RPBE on r2SCAN+rVV10 geometries predicts that a shorted capacitor of polar (Pca21) Hf0.5Zr0.5O2 (001) on Ti-ended TiN(111) and under Au(111) (8 cation planes thick, ordered alloy, rock-salt TiN and fcc Au strained to fit the film, abrupt single-domain model, polarization counted from cubic fluorite, polarized away from the top interface) (remark: the same calculation in HSE06 missed its lab check; the film became distorted at an interface) has an electron barrier (interface that the polarization points away from) of 2.16 eV, an electron barrier (interface that the polarization points toward) of 0.31 eV, a hole barrier (interface that the polarization points away from) of 2.02 eV and a hole barrier (interface that the polarization points toward) of 3.86 eV.
HISS + transition-state theory with r2SCAN prefactors predicts that an O vacancy in amorphous In2O3 (180-atom sample no. 1) (remark: a learned potential made the glass; not checked against measurements; corrected for the glass's own relaxation; a lower path may be missing) has a log10 of the defect's diffusivity in cm²/s (charge +2, at 100 °C) of -16.2, a log10 of the defect's diffusivity in cm²/s (charge +2, at 200 °C) of -12.9, a log10 of the defect's diffusivity in cm²/s (charge +2, at 300 °C) of -10.8 and a log10 of the defect's diffusivity in cm²/s (charge +2, at 400 °C) of -9.3.